First-principles data

Task: estimate the PET-OMAD-S (machine-learned potential) result for a neutral barium vacancy in ZrBaP$_{2}$ (R-3m) (pure-element reservoirs, 28-atom supercell).
Answer: E$_{form}$ 3.72 eV

Task: estimate the PET-MAD-S 1.6 (machine-learned potential) result for LiNaRb$_{2}$Te$_{2}$ (P-4m2).
Answer: B$_{0}$ 19 GPa